{"compound": "Ti3RuPd4", "space_group": "P4/mmm", "system": "neutral O interstitial, 32-atom cell", "method": "r2SCAN", "DOS near EF (about ±0.4 eV) [states/eV per atom]": 0.511}